Simulation summary

DFT (r2SCAN) gives CdHgSTe (space group P2) (+3% (100) biaxial strain) a calculated electronic band gap of 0.68 eV.

optB88-vdW predicts that FeB-type TiSi (space group Pnma) (biaxially strained by -2.25% in the (001) plane, cell otherwise fixed) has a calculated electronic band gap of 0.00 eV. In experiments on unstrained TiSi (Pnma), the band gap is 0 eV (metallic, no gap).

DFT (LDA) predicts that PbSnCl₄ (space group R-3m) has a calculated electronic band gap of 2.07 eV.

DFT (LDA) gives ordered Hf₀.₆Zr₀.₄N (space group R-3m) (uniaxially strained by +1.5% along [010]) a calculated electronic band gap of 0.00 eV.

GW (G₀W₀@PBE) predicts that lonsdaleite (C) (+2% (0001) biaxial strain) has a calculated electronic band gap of 4.64 eV. Measurements on unstrained C (diamond, Fd-3m) find a band gap of 5.6 eV (0 K).

DFT (LDA) gives K₅AgS₃ (space group P-62m) (-3% (0001) biaxial strain) a calculated electronic band gap of 1.20 eV.

DFT (PBEsol) predicts that Eu2InAl3 (space group R-3m) has a calculated electronic band gap of 0.00 eV.

HSE06@PBE gives forsterite (Mg2SiO4) (space group Pnma) a calculated electronic band gap of 6.63 eV. Experiment gives it a band gap of 7.8 eV (forsterite).

DFT (r2SCAN) predicts that TiSiO₄ (space group F-43m) has a calculated electronic band gap of 4.56 eV.

HSE06@PBE gives In₂GaYN₄ (space group Pm) (under 6 GPa) a calculated electronic band gap of 1.83 eV.

DFT (PBEsol) gives ordered NiGe₀.₁₂₅Si₀.₈₇₅ (space group Pm) (uniaxially strained by +1.5% along [100]) a calculated electronic band gap of 0.00 eV.

LDA (VWN) gives ordered Sn₀.₅Ge₀.₅ (space group I-4m2) a calculated electronic band gap of 0.00 eV.

DFT (PBE) gives Sr₂NbSnO₆ (space group P4/mmm) (under 6 GPa) a calculated electronic band gap of 0.00 eV.

revPBE predicts that Ni₂Cu₃ (space group C2/m) (-2% (001) biaxial strain) has a calculated electronic band gap of 0.00 eV.

HSEsol predicts that a sheet of Ga₂Te₂S has a calculated electronic band gap of 0.00 eV.

HSE06@PBE predicts that K2HfF6 (space group C2/c) (+2% biaxial strain in the (001) plane) has a calculated electronic band gap of 9.40 eV.

hybrid DFT (HSE06) predicts that Pb₂ZrTiO₆ (space group Pmm2) has a calculated electronic band gap of 3.68 eV.

HSE06@PBE predicts that ZrPtS4 (space group P2/m) (-3% biaxial strain in the (100) plane) has a calculated electronic band gap of 0.95 eV.

DFT (PBEsol) predicts that Cu₂CoAl (space group P-3m1) (uniaxially strained by -0.75% along [0001]) has a calculated electronic band gap of 0.00 eV.

GLLB-SC gives Al₂CS (space group R3m) (uniaxial ε_[11-20] = +2%, ε⊥ = 0) a calculated electronic band gap of 1.97 eV.

DFT (PBE) gives CaTiNP (space group R3m) (using the CaHfNP cell parameters) a calculated electronic band gap of 0.00 eV.

PW91 gives a sheet of WS2 a calculated electronic band gap of 1.82 eV.

DFT (PBE) gives a sheet of GeS a calculated electronic band gap of 1.78 eV.

HSE06@PBE gives ZnSnO₂ (space group P4mm) a calculated electronic band gap of 2.18 eV.

RPBE+SOC gives LiGaTe₂ (space group R3m) a calculated electronic band gap of 0.00 eV. Experimentally, LiGaTe2 (chalcopyrite, I-42d) has a band gap of 2.41 eV (single crystal, 298 K).

DFT (r2SCAN) gives W₂Ti₂Si₃Ge (space group Pm) a calculated electronic band gap of 0.00 eV.

DFT (PBEsol) gives InGaAl₄N₆ (space group Cm) a calculated electronic band gap of 2.06 eV.

hybrid DFT (HSE06) predicts that rock-salt CsI (+1.5% (001) biaxial strain) has a calculated electronic band gap of 4.94 eV. Experiment gives unstrained CsI (B2 (CsCl-type), Pm-3m) a band gap of 6.3 eV.

HSE06@PBE predicts that Mg₃Cd₃S₅Se (space group P3m1) (using the Mg₃Zn₃S₅Se cell parameters) has a calculated electronic band gap of 2.32 eV.

DFT (PBE) gives WIr (space group P4/mmm) a calculated electronic band gap of 0.00 eV.

optB88-vdW predicts that Zr2S3Te (space group P3m1) (on the lattice of W2S3Te) has a calculated electronic band gap of 0.00 eV.

DFT (PBEsol) gives ordered ZnS₀.₈Se₀.₂ (space group Cm) a calculated electronic band gap of 1.80 eV.